Formula  Case  Functional  Remark  Smallest-magnitude principal component of A(²⁷Al) [MHz]  Aluminum-27 A-tensor principal value ranked second by magnitude [MHz]  Largest-magnitude principal component of A(²⁷Al) [MHz]
wurtzite AlN  H$_{i}$-N$_{i}$, charge -1, spin 1/2, about Cs symmetry, nucleus: Al with 4 N at 1.78 to 1.89 Å, 3.33 Å from the atom with the most spin  HSE06  this charge is never the stable one; the isotropic part lacks core polarization  -0.40  -6.06  -6.39
alpha-Al$_{2}$O$_{3}$  N$_{O}$-N$_{O}$, charge -1, spin 1/2, about C1 symmetry, nucleus: Al with 5 O at 1.87 to 1.98 Å and 1 N at 1.99 Å, 4.58 Å from the atom with the most spin  HSE06  the isotropic part lacks core polarization  43.2  43.3  60.4